Computed values

Formula  Symmetry  System  Method  Remark  Surface energy [J/m2]
HfNbMn2  Fm-3m, cubic  (110) surface, 8.7 Å film  mBEEF  doubtful: it includes the strain energy of another functional's geometry  2.27